Crystal	Symmetry	System	Functional	Remark	Mean electron mass [electron masses]
tetragonal PH<sub>4</sub>Br	P4/nmm	two-dimensional structure, 2 monolayers	HSE06+D3	-	0.77
orthorhombic Ag<sub>3</sub>AuS<sub>2</sub>	Ibam	-	r2SCAN+D3(BJ)-ATM	doubtful: it relaxed to a cell whose proportions differ from the given one's by over 8%	0.25
In3Ga2As2Sb3	I-4m2	-	HSE06	doubtful: the gap is so narrow that the bands may be inverted	0.02
monoclinic Al<sub>3</sub>GaN<sub>3</sub>P	Pm	-	PBEsol	doubtful: the gap is so narrow that the bands may be inverted	0.22
monoclinic Sn<sub>2</sub>InSbTe<sub>5</sub>	P2<sub>1</sub>	two-dimensional structure, 2 monolayers	HSE06	doubtful: differences from other cells or methods may come from unequal k-meshes, smearings or other settings	0.27
rhombohedral NaHgF<sub>3</sub>	R3c	-	PBEsol	-	0.47
monoclinic Cr<sub>2</sub>Ag<sub>2</sub>SbS<sub>6</sub>	C2/m	-	r2SCAN	-	0.54
tetragonal SnCd<sub>3</sub>Se<sub>4</sub>	I-42m	-	r2SCAN	doubtful	0.81
Sr3AlGaAs4	C2	-	r2SCAN	-	0.40
monoclinic Zn<sub>4</sub>Si<sub>3</sub>GeO<sub>12</sub>	Cm	-	PBEsol	-	0.41
monoclinic Cd<sub>2</sub>ZnWO<sub>6</sub>	P2<sub>1</sub>/c	-	r2SCAN	-	0.79
orthorhombic HfSe<sub>2</sub>	Pca2<sub>1</sub>	-	WC	-	0.61